A Zn atom (bonded to 5 O; 2.94 Å from the defect) at an O vacancy (charge 0; the missing O was bonded to 2 In, 1 Ga and 1 Zn; nearest metals Ga at 1.5 Å, In at 2.1 Å, In at 2.6 Å, Zn at 2.9 Å and Zn at 3.0 Å) in amorphous oxide with a metal composition of In:Ga:Zn = 3:2:1 was studied in LAK on r2SCAN geometries (remark: such values missed their lab check; a learned potential made the glass), where its quadrupole coupling C_Q of ⁶⁷Zn equals 31.2 MHz.

the gas-phase dissociative electron attachment e⁻ + Hf(OMe)3(OSiMe3) → Hf(OMe)3 + OSiMe3⁻ was studied in PBE0-D3(BJ)//ωB97X-D3(BJ) (remark: not checked against measurements), where its thermochemical threshold energy at 0 K equals 3.04 eV.